Simulation summary

compound	symmetry	case	method	result
rubidium rhenium oxide (Rb$_{4}$Re$_{2}$O$_{9}$)	C2	-	r2SCAN	net moment 0.0 μB/atom
Sn$_{3}$Cu$_{3}$Pb$_{3}$Sr$_{3}$SbS$_{16}$	R3c	temperature: 300	Boltzmann equation in PET-MAD, on a structure that the potential relaxed and DFT didn't	share of the lattice thermal conductivity that is tunnelling between modes at 300 K by the Boltzmann equation in a learned potential 57.92 %; share of the heat-carrying phonons' scattering that is by four-phonon collisions at 300 K by the Boltzmann equation in a learned potential 12.4 %; free path beyond which half of the heat is carried at 300 K by the Boltzmann equation in a learned potential 25.4 nm; lattice thermal conductivity along a at 300 K by the Boltzmann equation in a learned potential 0.40 W/(m K); lattice thermal conductivity along b at 300 K by the Boltzmann equation in a learned potential 0.40 W/(m K); lattice thermal conductivity along c at 300 K by the Boltzmann equation in a learned potential 0.42 W/(m K)